{"formula": "clean Rh(100) surface after uptake of 13.9 S atoms/nm²", "case": "1.15 nm² surface cell", "xc": "r²SCAN+rVV10", "remark": "a rebuilt layer, which a real surface needn't reach; from a provisional projection; its electronic state is in doubt; r2SCAN+rVV10's magnetism here may be an artefact", "ICOHP prior to modification, averaged over the intact Rh–Rh back bonds of a lifted surface Rh that ends up bound to 3 added S [eV]": -1.44, "average ICOHP per intact back bond to Rh on the modified surface (raised surface Rh coordinated by 3 added S) [eV]": -0.80}